Calculated properties

[rev-vdW-DF2] dissociation of adsorbed W(C2H4) into W* and C2H4* on W(110): TS W···C distance (bond cleavage) = 3.23 Å, imaginary frequency of the transition state (magnitude, rigid slab) = 132 cm^-1, Bader charge on the adsorbate in the transition state (net) = -0.84 e, ΔZPE‡ (forward) = 0.00 eV